ordered Hf0.5Zr0.5O2 in No. 115, uniaxial strain ∥ [001]: -0.8% / SevenNet-l3i5 (machine-learned potential) / elastic strain energy 0.554 meV atom⁻¹ / uniaxial stress σ (positive in tension) -1.941 GPa
ordered Si0.5Sn0.5 in No. 51, (100) biaxial strain, ε = -1.2% / GFN1-xTB (tight binding) / elastic strain energy 3.048 meV atom⁻¹ / average of the two in-plane principal stresses (tension taken as positive) -1.490 GPa
chalcopyrite AgInSe2 in I-42d, +1% biaxial strain in the (001) plane / PET-OMat-S (machine-learned potential) / elastic strain energy 0.720 meV atom⁻¹ / average of the two in-plane principal stresses (tension taken as positive) 0.403 GPa
Ag3Zn3CdSn in Pmm2, -0.8% biaxial strain in the (100) plane / MACE-MPA-0 (machine-learned potential) / elastic strain energy 0.500 meV atom⁻¹ / average of the two in-plane principal stresses (tension taken as positive) -0.541 GPa
D0a Ni3Ta, uniaxial strain ∥ [010]: -2.4% / PET-OMat-S (machine-learned potential) / elastic strain energy 7.534 meV atom⁻¹ / uniaxial stress σ (positive in tension) -8.412 GPa
CuAu-ordered GaSb0.5As0.5, (100) biaxial strain, ε = +1.5% / PW91 / elastic strain energy 4.295 meV atom⁻¹ / average of the two in-plane principal stresses (tension taken as positive) 1.634 GPa
SnRbCsBr2Cl4 in No. 119, +1.5% [100]/[001] shear strain / DFT-PBE / elastic strain energy 0.135 meV atom⁻¹ / shear stress τ 0.082 GPa
InCuPt2 in No. 123, uniaxial strain ∥ [100]: -2% / PET-OMat-S (machine-learned potential) / elastic strain energy 2.543 meV atom⁻¹ / uniaxial stress σ (positive in tension) -2.479 GPa
CdPbSSe in No. 160, (11-20) biaxial strain, ε = +2% / DFT-PBEsol / elastic strain energy 5.239 meV atom⁻¹ / average of the two in-plane principal stresses (tension taken as positive) 1.823 GPa
VTiHfN3 in No. 107, (001) plane strained biaxially by +2.4%, remaining dimensions unchanged / MACE-MPA-0 (machine-learned potential) / elastic strain energy 21.80 meV atom⁻¹ / average of the two in-plane principal stresses (tension taken as positive) 13.14 GPa
MgHgS2 in R3m, -1.2% biaxial strain in the (0001) plane / DFT (LDA) / elastic strain energy 2.268 meV atom⁻¹ / average of the two in-plane principal stresses (tension taken as positive) -1.241 GPa
Sn8C7Ge in No. 156, (0001) plane strained biaxially by +1.6%, remaining dimensions unchanged / rev-vdW-DF2 (remark: doubtful) / elastic strain energy 6.877 meV atom⁻¹
tetragonal perovskite PTO, (001) biaxial strain, ε = +1.6% / PET-MAD-S 1.6 (machine-learned potential) / elastic strain energy 2.984 meV atom⁻¹ / average of the two in-plane principal stresses (tension taken as positive) 2.220 GPa
ordered Ta0.5Nb0.5P2 in No. 8, +3.6% strain along the [100] axis, no transverse cell relaxation / WC / elastic strain energy 23.69 meV atom⁻¹ / uniaxial stress σ (positive in tension) 12.69 GPa
Sc2TaNbN4 in P3m1, +2.4% biaxial strain in the (11-20) plane, other dimensions held / PET-OMat-S (machine-learned potential) / elastic strain energy 22.33 meV atom⁻¹ / average of the two in-plane principal stresses (tension taken as positive) 13.07 GPa
MoReTi2S8 in No. 156, +6.75% [11-20]/[1-100] shear strain / PBE+D3(BJ) / elastic strain energy 11.33 meV atom⁻¹ / shear stress τ 3.096 GPa
In3Sc2Y3N8 in No. 8, (010) biaxial strain, ε = +3% / DFT-PBEsol / elastic strain energy 25.49 meV atom⁻¹ / average of the two in-plane principal stresses (tension taken as positive) 10.31 GPa
ordered Cd0.5Hg0.5Te in No. 123, uniaxial strain ∥ [001]: +1.5% / PET-OMat-S (machine-learned potential) / elastic strain energy 1.259 meV atom⁻¹ / uniaxial stress σ (positive in tension) 0.904 GPa
hexagonal lithium phosphide in No. 194, (11-20) biaxial strain, ε = -0.5% / DFT-PBEsol / elastic strain energy 0.247 meV atom⁻¹ / average of the two in-plane principal stresses (tension taken as positive) -0.530 GPa
RhTe2 (rhodium ditelluride) in No. 58, +1% strain along the [010] axis, no transverse cell relaxation / DFT-PBEsol / elastic strain energy 1.169 meV atom⁻¹ / uniaxial stress σ (positive in tension) 1.740 GPa
wurtzite Si0.5Ge0.5 in No. 186, uniaxial strain ∥ [1-100]: -0.75% / DFT (LDA) / elastic strain energy 0.600 meV atom⁻¹ / uniaxial stress σ (positive in tension) -1.247 GPa
ordered NbAs0.75P0.25 in No. 5, (010) plane strained biaxially by +1.6%, remaining dimensions unchanged / PET-MAD-S 1.6+D3(BJ) (machine-learned potential) / elastic strain energy 10.66 meV atom⁻¹ / average of the two in-plane principal stresses (tension taken as positive) 6.190 GPa
ordered CdS0.1Se0.9 in No. 8, +3% [010]/[100] shear strain / Stillinger-Weber (force field) / elastic strain energy 2.656 meV atom⁻¹ / shear stress τ 1.002 GPa
AlAg in No. 59, (010) biaxial strain, ε = +1.2% / DFT-r2SCAN (remark: doubtful: it includes the strain energy of another functional's geometry) / elastic strain energy 4.690 meV atom⁻¹
α-germanium(IV) nitride, (0001) biaxial strain, ε = -2.4% / PET-OMAD-S (machine-learned potential) / elastic strain energy 15.38 meV atom⁻¹ / average of the two in-plane principal stresses (tension taken as positive) -8.335 GPa
orthorhombic germanium monotelluride, (001) plane strained biaxially by +2%, remaining dimensions unchanged / r²SCAN+rVV10 / elastic strain energy 4.260 meV atom⁻¹ / average of the two in-plane principal stresses (tension taken as positive) 1.334 GPa
AlScLa2O6 in No. 148, uniaxial strain ∥ [1-100]: -0.5% / DFT-PBE / elastic strain energy -0.589 meV atom⁻¹ / uniaxial stress σ (positive in tension) -0.153 GPa
cubic rubidium zinc fluoride, (110) biaxial strain, ε = -1% / DFT-PBEsol / elastic strain energy 1.489 meV atom⁻¹
ordered Sn0.25Si0.25Ge0.5 in No. 6, +4.5% [001]/[010] shear strain / DFT-PBE / elastic strain energy 5.763 meV atom⁻¹ / shear stress τ 1.611 GPa
W7Mo in C2/m, +2.4% biaxial strain in the (001) plane, other dimensions held / DFT-r2SCAN (remark: doubtful) / elastic strain energy 39.03 meV atom⁻¹
Sn3SiSe8 in P-3m1, -2.25% biaxial strain in the (0001) plane, other dimensions held / PBE+D3(BJ) / elastic strain energy 12.10 meV atom⁻¹ / average of the two in-plane principal stresses (tension taken as positive) -3.597 GPa
ordered In0.5Ga0.5P0.5As0.5 in No. 6, (100) biaxial strain, ε = +2.4% / DFT-PBEsol / elastic strain energy 7.820 meV atom⁻¹ / average of the two in-plane principal stresses (tension taken as positive) 2.226 GPa